Simulation summary

Compound, Space group, Theory, Result
monoclinic O₆Rb₂SbTa, C2/m, PBEsol, formation energy -2.14 eV per atom
cubic Cr₅K₂O₁₂, F-43m, r²SCAN, calculated band gap 0.62 eV
trigonal Be₂F₅Tl, P31m, r2SCAN+rVV10, formation energy -3.13 eV per atom
monoclinic Ag₁₅Mn₂O₃, C2/m, r²SCAN, calculated band gap 0.00 eV
Mn2FeTaO6, R3, r2SCAN+U, calculated least direct gap 1.92 eV
hexagonal Al₃Ga₂Gd₃Zn, P-62m, r²SCAN, density 6.66 g/cm³; cohesive energy 3.91 eV/atom; states at Fermi level 0.446 per eV per atom
orthorhombic As₃BBe₇, Amm2, r²SCAN, density 3.73 g/cm³; cohesive energy 3.83 eV/atom; states at Fermi level 0.037 per eV per atom
monoclinic Ag₃RbSe₂, C2/m, PBE, magnetic moment 0.00 μB per atom